Calculated properties

Within DFT (PBEsol), ordered Cs0.5Rb0.5Ag3S2 (C2/m) is found to have a bulk modulus of 13 GPa.

Within DFT (PBEsol), Ga2GeS (I-42d) is found to have a bulk modulus of 64 GPa.

ordered In0.2Ga0.4Al0.4Sb (Cm) was studied in DFT (PBEsol), where its bulk modulus equals 50 GPa.

Hf2Ta3V2C7 (R3m) was studied in DFT (PBEsol), where its bulk modulus equals 304 GPa.

Within PET-OMat-S (machine-learned potential), K4Mg4As2BiSb (I4mm) is found to have a bulk modulus of 23 GPa.

ordered Mg0.5Cd0.25Zn0.25O (I-42m) was studied in DFT (PBEsol), where its bulk modulus equals 121 GPa.

SrCaGe (P4/nmm) was studied in SevenNet-l3i5 (machine-learned potential), where its bulk modulus equals 31 GPa.

Within DFT (PBEsol), Ti4Co3Ni (Amm2) is found to have a bulk modulus of 184 GPa.